DFT results

compound & system & functional & remark & result \\
\hline
bilayer of ZrSSe (Se-Zr-S from the bottom) on ZrSSe (S-Zr-Se from the bottom) midway between AbC AcB and AbC BaC stacking & sites lettered from the bottom, anions in capitals & optB86b-vdW & not checked against measurements; sensitive to the choice of valence shells & stacking energy ΔE$_{stack}$ relative to the AbC AcB registry 13.84 meV per unit cell; interlayer distance between facing atomic planes 3.167 Å \\
SnSSe(Se-Sn-S)/ZrS$_2$, halfway between AbC AcB and AbC BaC, SnSSe on top and its atoms listed from the bottom & sites lettered from the bottom, anions in capitals, strained to a common lattice & r²SCAN+rVV10 & not checked against measurements & stacking energy ΔE$_{stack}$ relative to the AbC AcB registry 19.25 meV per unit cell; interlayer distance between facing atomic planes 3.225 Å; potential step (top vacuum minus bottom vacuum) -246.5 mV \\
AbC CbA-derived HfSSe/SnS$_2$ bilayer with the upper HfSSe layer translated by 1/6 of the long diagonal, Se-Hf-S from the bottom & sites lettered from the bottom, anions in capitals, strained to a common lattice, AbC AcB is at 1/3 & r²SCAN+rVV10 & not checked against measurements & stacking energy ΔE$_{stack}$ relative to the AbC AcB registry 39.92 meV per unit cell; interlayer distance between facing atomic planes 3.487 Å; potential step (top vacuum minus bottom vacuum) 14.1 mV \\
bilayer with ZrS$_2$ below and ZrSSe above, AbC BaC stacking, ZrSSe layered S-Zr-Se from the bottom & sites lettered from the bottom, anions in capitals, strained to a common lattice & DFT-LDA & not checked against measurements & stacking energy ΔE$_{stack}$ relative to the AbC AcB registry -1.88 meV per unit cell; interlayer distance between facing atomic planes 2.854 Å; potential step (top vacuum minus bottom vacuum) -88.7 mV; interlayer shear mode of rigid layers 15.0 cm⁻¹; interlayer breathing mode frequency in the rigid-layer approximation 39.6 cm⁻¹ \\